{"formula": "Ti2PtCu", "sg": "P4/mmm", "xc": "DFT (r2SCAN)", "C11 [GPa]": 202, "C12 [GPa]": 124, "C13 [GPa]": 153, "C33 [GPa]": 243, "C44 [GPa]": 98.2, "C66 [GPa]": 59.5}
{"formula": "FeIrAl2", "sg": "Fm-3m", "xc": "DFT (r2SCAN)", "C11 [GPa]": 293, "C12 [GPa]": 133, "C44 [GPa]": 132}
{"formula": "AuPS4", "sg": "P-1", "xc": "r2SCAN+rVV10", "C11 [GPa]": 25.1, "C12 [GPa]": 12.8, "C13 [GPa]": 13.7, "C22 [GPa]": 37.1, "C23 [GPa]": 21.3, "C33 [GPa]": 34.2}
{"formula": "ReNCl4", "sg": "I4", "xc": "r2SCAN+rVV10", "C16 [GPa]": 1.9}